{"formula": "alpha-GaN", "case": "Mn_Ga-Cd_Ga associate, charge 0, spin 3/2, about Cs symmetry, nucleus: Ga with 4 N at 1.89 to 2.01 Å, 3.24 Å from the atom with the most spin, mean of 2 alike", "xc": "r²SCAN on HSE06 geometries", "remark": "the isotropic part lacks core polarization; in a test radical the isotropic part was over 25% off the all-electron value", "gallium-69 contact hyperfine constant [MHz]": 28.7, "b(⁶⁹Ga) (axial hf term, A∥ = a + 2b) [MHz]": 1.64}
{"formula": "monoclinic Ga₂O₃", "case": "N_O-Li_Ga associate, charge +2, spin 1/2, on the Ga site with 4 O at a mean 1.84 Å and the O site with 3 Ga at a mean 1.87 Å, about C1 symmetry, nucleus: Ga with 4 O at 1.83 to 1.88 Å, 5.49 Å from the atom with the most spin", "xc": "r²SCAN on HSE06 geometries", "remark": "the isotropic part lacks core polarization; in a test radical the isotropic part was over 25% off the all-electron value", "gallium-69 contact hyperfine constant [MHz]": 8.51, "b(⁶⁹Ga) (axial hf term, A∥ = a + 2b) [MHz]": 0.58}